Computed values

formula	symmetry	case	theory	result
Ni-Pd-Al compound Ni2PdAl2	P4/mbm, tetragonal	-	DFT-r2SCAN	DOS at the Fermi level 0.39 per eV per atom
Ta-Nb-Ru compound Ta4Nb4Ru	I4/mmm, tetragonal	Mössbauer hyperfine parameters of 99Ru	DFT-r2SCAN	δ(Ru) relative to metallic Ru -0.01 mm/s; Ru quadrupole coupling constant 0.62 mm/s; principal EFG component Vzz at the Ru site 7.96 ×10²¹ V/m²; asymmetry parameter of the electric field gradient at Ru 0.00